First-principles data

| Crystal | Symmetry | System | Method | Remark | Result |
|---|---|---|---|---|---|
| SiC | P63mc | Si vacancy at the Si core of the basal 30° Shockley partial, 4H polytype, Burgers vector 1/3⟨1-100⟩, line along ⟨11-20⟩, glide plane (0001), core structure: glide set, with its core atoms paired along the line, one defect per 12.3 Å of line | HSE06 on r2SCAN geometries | not checked against measurements; a neighbour fills the vacancy at the core or in the bulk | equilibrium charge state q at the dislocation core for EF = E_VBM + Eg/2 1 e; most stable charge state in the bulk with the Fermi level at mid-gap 1 e; Fermi level above the bulk VBM at which the defect at the core changes between charge states +2 and +1 1.09 eV; Fermi level above the bulk VBM at which the defect at the core changes between charge states +1 and -1 1.75 eV; Fermi level above the bulk VBM at which the defect at the core changes between charge states -1 and -2 2.31 eV; ε(+2/+1) − E_VBM in the bulk 1.31 eV |
| added Mo atom in a-Zr2Al2O7 | - | Fermi level at mid-gap | PBEsol on r2SCAN geometries | not checked against measurements; a learned potential made the glass | most stable charge state 3 e |
| an extra K atom in amorphous SiOₓ with x = 1.5 | - | Fermi level at mid-gap | r2SCAN+rVV10 on r2SCAN geometries | not checked against measurements; the glass is a bond-switching model | most stable charge state 1 e |
| an extra Mg atom in hydrogenated amorphous silicon, with 10% H | - | Fermi level at mid-gap | HSE06 on r2SCAN geometries | not checked against measurements; a learned potential made the glass; no lower charge was tried | most stable charge state 0.00 e |
| interstitial Na atom in fluorinated silicate glass (SiOF) containing 7% F | - | Fermi level at mid-gap | HSE06 on r2SCAN geometries | not checked against measurements; the glass is a bond-switching model | most stable charge state 1 e |
| an extra K atom in amorphous Al2SiO5 | - | Fermi level at mid-gap | DD-PBE0 on r2SCAN geometries | not checked against measurements; a learned potential made the glass | most stable charge state 1 e |
| interstitial Pb atom in fluorinated silicate glass (SiOF) containing 7% F | - | Fermi level at mid-gap | HSE06 on r2SCAN geometries | not checked against measurements; the glass is a bond-switching model | most stable charge state 1 e |
| an extra Ca atom in amorphous Si3N4 | - | Fermi level at mid-gap | HSE06 on r2SCAN geometries | not checked against measurements; a learned potential made the glass; no lower charge was tried; the guest binds to a flaw of the glass in some cells | most stable charge state 0.00 e |
| interstitial Zn atom in fluorinated silicate glass (SiOF) containing 7% F | - | Fermi level at mid-gap | HSE06 on r2SCAN geometries | not checked against measurements; the glass is a bond-switching model; no lower charge was tried | most stable charge state 0.00 e |
| added Mg atom in a-Zr2Al2O7 | - | Fermi level at mid-gap | PBEsol on r2SCAN geometries | not checked against measurements; a learned potential made the glass | most stable charge state 2 e |
| interstitial La in OH-containing a-SiO2 at one OH group per six Si | - | Fermi level at mid-gap | HSE06 on r2SCAN geometries | not checked against measurements; the glass is a bond-switching model | most stable charge state 1 e |
| one Al interstitial in carbon-doped oxide (SiCOH) with one in four bridges being CH2 | - | Fermi level at mid-gap | DFT (r2SCAN) | not checked against measurements; the glass is a bond-switching model | most stable charge state 1 e |
| Si | Fd-3m, No. 227 | 90° Shockley partial dislocation with an H interstitial, Burgers vector 1/6⟨112⟩, line along ⟨110⟩, glide plane (111), core structure: glide set, with the double-period reconstruction, one defect per 15.4 Å of line | HSE06 on r2SCAN geometries | not checked against measurements | equilibrium charge state q at the dislocation core for EF = E_VBM + Eg/2 1 e; most stable charge state in the bulk with the Fermi level at mid-gap 1 e; Fermi level above the bulk VBM at which the defect at the core changes between charge states +1 and 0 0.64 eV; Fermi level above the bulk VBM at which the defect at the core changes between charge states 0 and -1 0.83 eV; ε(+1/-1) − E_VBM in the bulk 0.81 eV |
| added Co atom in a-Si3N4 | - | Fermi level at mid-gap | DD-PBE0 on r2SCAN geometries | not checked against measurements; a learned potential made the glass; the guest binds to a flaw of the glass in some cells | most stable charge state 1 e |
| added Cu atom in a-Si3N4 | - | Fermi level at mid-gap | PBEsol on r2SCAN geometries | not checked against measurements; a learned potential made the glass; the guest binds to a flaw of the glass in some cells | most stable charge state 1 e |
| added Li atom in a-Zn2SiO4 | - | Fermi level at mid-gap | r2SCAN+rVV10 on r2SCAN geometries | not checked against measurements; a learned potential made the glass | most stable charge state 1 e |